First-principles data

- Si6GeSn5 [Cm, No. 8], neutral Ge-on-Si antisite defect (site 3 of 6), supercell size: 36 atoms, reference: pure elements: DFT-HSE06 (remark: doubtful: it includes the strain energy of another functional's geometry) formation energy E_f -0.2 eV
- Rh4CuAl3 [R-3m, No. 166], neutral vacancy on the Cu sublattice, supercell size: 32 atoms, reference: pure elements: DFT-PBEsol formation energy E_f 1.5 eV
- Ta4Nb2C3 [P3m1, No. 156], neutral Ta-on-Nb antisite defect (site 1 of 2), supercell size: 36 atoms, reference: pure elements: DFT-HSE06 (remark: doubtful: it includes the strain energy of another functional's geometry) formation energy E_f -0.2 eV
- ordered La3Sn0.5Ge0.5 [P4/mmm, No. 123], neutral vacancy on the Ge sublattice, supercell size: 32 atoms, reference: pure elements: PET-OMAD-S (machine-learned potential) formation energy E_f 2.6 eV
- ZrTi2N3 [P-3m1, No. 164], neutral vacancy on the N sublattice (site 2 of 4), supercell size: 48 atoms, reference: pure elements: DFT-r2SCAN formation energy E_f 3.0 eV
- Ni2Cu3Al3 [P-62m, No. 189], neutral interstitial C, supercell size: 24 atoms, reference: pure elements: DFT (LDA) (remark: doubtful: it includes the strain energy of another functional's geometry) formation energy E_f 2.0 eV
- Mg3CdZn2O6 [C222, No. 21], neutral Cd-on-Zn antisite defect, supercell size: 24 atoms, reference: pure elements: DFT-r2SCAN formation energy E_f 1.2 eV
- SrMgPt2Sn [I-4m2, No. 119], neutral vacancy on the Pt sublattice, supercell size: 25 atoms, reference: pure elements: DFT-PBEsol formation energy E_f 2.0 eV
- Zr2Pd2Cu2GaAl [P-4m2], neutral Pd-on-Ga antisite, 32-atom cell, from the pure elements: BEEF-vdW (remark: doubtful: it includes the strain energy of another functional's geometry) formation energy E_f 0.5 eV
- Ce2NiGa10 [I4/mmm, No. 139], neutral vacancy on the Ga sublattice (site 1 of 4), supercell size: 26 atoms, reference: pure elements: PET-OMat-S (machine-learned potential) formation energy E_f 0.2 eV
- CuNi2TeO6 [R3, No. 146], neutral vacancy on the Ni sublattice (site 2 of 2), supercell size: 40 atoms, reference: pure elements: DFT-r2SCAN (remark: doubtful) formation energy E_f 2.5 eV
- Y8CoIn3 [P63mc, No. 186], neutral vacancy on the Y sublattice (site 2 of 4), supercell size: 24 atoms, reference: pure elements: DFT-r2SCAN formation energy E_f 2.3 eV
- Ti4CuBi2 [C2/c, No. 15], neutral vacancy on the Bi sublattice, supercell size: 28 atoms, reference: pure elements: DFT-r2SCAN formation energy E_f 3.0 eV
- Ti3VC2 [P63/mmc, No. 194], neutral interstitial N, supercell size: 48 atoms, reference: pure elements: DFT-HSE06 (remark: doubtful: it includes the strain energy of another functional's geometry) formation energy E_f -4.7 eV
- NaCuMnSe2 [Cm, No. 8], neutral vacancy on the Mn sublattice, supercell size: 30 atoms, reference: pure elements: MACE-MPA-0 (machine-learned potential) formation energy E_f 0.3 eV
- K2PbZrTe4 [P2/m, No. 10], neutral Pb-on-Te antisite defect (next to 3 K, 1 Pb and 2 Zr), supercell size: 32 atoms, reference: pure elements: PET-MAD-S 1.6 (machine-learned potential) formation energy E_f 2.9 eV